Simulation summary

Sn2Si3C4Ge (space group P3m1) by rev-vdW-DF2 -> V/N 15 Å³/atom
LaBiS3 (space group P3m1), at the lattice parameters of LaYS3 by DFT (PBE) -> average nearest-neighbor distance ⟨dNN⟩ 2.806 Å, average Bi-site bond length (4 nearest neighbors) 2.734 Å
Cd2SSe (space group R3m), -2% biaxial strain in the (0001) plane by Stillinger-Weber (force field) -> softest optical mode frequency at q = 0 (negative if unstable) 85.21 1/cm
Na6PbO5 (space group I4mm) by MACE-MPA-0 (machine-learned potential) -> heat of formation -1.4 eV per atom